## monolayer of MoS2, then modified (added O: 0.7 per nm²), recoil ejection of SO from the surface, kick along the outward normal to the group SO as a whole, which has 3 S-Mo bonds to the surface and whose S lies 1.47 Å below the highest atom, 1.40 nm² cell at 0 K, one trajectory after a recoil of 4.398 eV
r2SCAN molecular dynamics results
peak force opposing SO ejection: 4.67 eV/Å
vertical displacement of SO at maximum force: 0.620 Å
SO exit angle relative to the normal as it clears the surface: 13 degrees
lateral center-of-mass kinetic energy of SO upon detachment from the surface: 0.01 eV
E_kin (rot. + vib.) of the outgoing SO as it escapes the surface: 0.22 eV
kinetic energy of the substrate when the SO group clears the surface: 0.48 eV

## amorphous indium gallium zinc oxide (In:Ga:Zn = 10:1:1 in atomic ratio) with interstitial hydrogen, 177-atom model no. 2
HSE results
remark: a learned potential made the glass; not checked against measurements; the RPA puts such levels lower in energy
conduction band minimum minus the (+1/-1) transition level from the lowest formation energy over sites in each charge state (only the hydride included for -1): -1.27 eV
+1/-1 transition level depth below the conduction band edge, from the global-minimum site of each charge state: -1.27 eV

## reaction Ru(acac)2(CO)2(g) + 6 H2O(g) → Ru(s) + 12 CO(g) + 13 H2(g), acac: acetylacetonate
RPBE//rev-vdW-DF2 results
remark: this method missed its lab check, putting depositions too far uphill
ΔE_rxn (electronic): 16.16 eV
Gibbs free energy change at 200 °C for gaseous reactants and products each at 1 bar: 1.16 eV
Gibbs free energy change at 300 °C for gaseous reactants and products each at 1 bar: -1.30 eV
Gibbs free energy change at 400 °C for gaseous reactants and products each at 1 bar: -3.77 eV

## adsorbate-free W(110), C atom (bonded to H and 2 C, and to 2 W of the surface; one of 2 alike) of intact adsorbed thiophene, adsorption density 0.88 nm⁻²
r2SCAN on r2SCAN+rVV10 geometries results
remark: at best metastable, as a reacted form is lower
ground-state q_Bader(C): -0.33 e
Bader charge of C with the core hole (hole charge included): -1.21 e
gain in QTAIM electron population of the adsorbate due to the core hole (exaggerates the charge transfer): 0.85

## a-Si3N4 with 4.3 NH2/nm² and 4.3 NH/nm², MoCl5 adsorbed on a full inhibitor layer of benzenethiol (bound by PhSH + NH2* → C6H5S* + NH3; 3.4 per nm²), 1.16 nm² surface unit cell
transition-state theory on optB88-vdW//r2SCAN+rVV10 results
remark: not checked against measurements; one patch of a glass that a learned potential made; the slab has a lower form; with estimated vibrations
log10 k_des (k_des in s⁻¹) for desorption of the intact molecule at 250 °C: 10.7
log10 k_des (k_des in s⁻¹) for desorption of the intact molecule at 400 °C: 12.0
log10 k_des (k_des in s⁻¹) for desorption of the intact molecule at 550 °C: 12.8

## amorphous SiO2 with a surface OH density of 4.1 nm⁻², etch step (*O)3SiF + CHF3(g) → (*O)2SiF2 + *OCHF2 (CHF3 breaking the Si-O back bond), Si site, starting coordination 1 F (1.58 Å) + 3 O (1.60, 1.61, 1.63 Å), rupture of the 1.63 Å bond, lateral cell area 1.45 nm²
transition-state theory on rev-vdW-DF2//r2SCAN+rVV10 results
remark: r2SCAN+rVV10 missed its lab check on barriers; one patch of a glass that a learned potential made; one site of one small amorphous model; the reference surface relaxed to a lower form; the saddle may be that of another motion; the surface is metastable, as it has a lower form
log10 of the forward rate per vacant site (s⁻¹) from the gas at a reactant partial pressure of 1 Torr and 25 °C: -31.0
log10 of the forward rate per vacant site (s⁻¹) from the gas at a reactant partial pressure of 1 Torr and 250 °C: -17.0
log10 of the forward rate per vacant site (s⁻¹) from the gas at a reactant partial pressure of 1 Torr and 600 °C: -9.4
decadic logarithm of the barrier-crossing rate constant in s⁻¹ from the adsorbed state at 25 °C: -24.6
decadic logarithm of the barrier-crossing rate constant in s⁻¹ from the adsorbed state at 250 °C: -8.9
decadic logarithm of the barrier-crossing rate constant in s⁻¹ from the adsorbed state at 600 °C: -0.5

## Li + Al system (two neutral atoms in free space), head-on impact, CM-frame energies, lowest electronic state obtained
scalar-relativistic LDA results
remark: not checked against measurements
r_min at 1 eV: 1.728 Å
r_min at 3 eV: 1.488 Å
r_min at 10 eV: 1.125 Å
r_min at 30 eV: 0.825 Å
r_min at 100 eV: 0.574 Å
r_min at 300 eV: 0.3723 Å

## monoclinic hafnium oxide (P21/c, no. 14), Au interstitial defect, charge 0, spin 1/2, about C1 symmetry, nucleus: O with 3 Hf at 2.08 to 2.12 Å, 2.65 Å from the atom with the most spin
r2SCAN on HSE06 geometries results
remark: this charge is never the stable one; in a test radical the isotropic part was over 25% off the all-electron value
¹⁷O hyperfine coupling (A_xx + A_yy + A_zz)/3: -19.1 MHz
electron–nuclear dipolar coupling constant T for ¹⁷O (A∥ = A_iso + 2T): -4.69 MHz

## AlMe2Cl adsorbed on amorphous InGaZnO4 with 6.9 OH per nm², molecularly adsorbed at 0.86 per nm²
RPA@PBEsol//r2SCAN+rVV10 results
remark: not checked against measurements; one small patch, and a learned potential made the glass; counts from the monomer, though the vapour can be largely dimers; the surface is metastable, as it has a lower form; a bond of the surface opens
adsorption energy E_ads (negative = exothermic): -2.00 eV

## Na + Pb system (two neutral atoms in free space), pair potential normalized to the Coulomb repulsion of the bare nuclei, lowest electronic state obtained
scalar-relativistic r2SCAN results
remark: not checked against measurements; lacks spin-orbit coupling, which matters here
V(r)/[Z₁Z₂e²/(4πε₀r)] at a separation of 2.6 Å: -0.000211

## wurtzite AlN doped with 4.17% Cr on the cation sites, fully relaxed, single Al46Cr2N48 SQS
HSE results
remark: not checked against measurements
a-axis length: 3.116 Å
unit-cell dimension along the c axis: 4.961 Å

## the reaction CH3CHNCH3* → CH3CNCH3* + H* on Al/Sc-terminated Al3Sc(111)
RPBE//rev-vdW-DF2 results
reaction barrier measured from the adsorbed reactant: 0.53 eV
transition-state energy referenced to the vapor-phase reactant: -0.09 eV